- O vacancy near the interface of SiO2 on the (0001) and (000-1) faces of 4H-SiC, 3.5 Å into the amorphous SiO2 from interface 1, the Si face, (0001), of 4H-SiC against SiO2, total charge 0, reaction: Si-Si + HF → Si-F + H-Si: r²SCAN (remark: one path at one site in one model; only one step of a longer route, starting from an intermediate; not checked against measurements) relative energy of the initial state (zero: separated neutral site and HF gas molecule) 0.15 eV, transition-state energy relative to the isolated neutral site and gas-phase HF 0.85 eV, EFS − E(site⁰) − E(HF, gas) -2.42 eV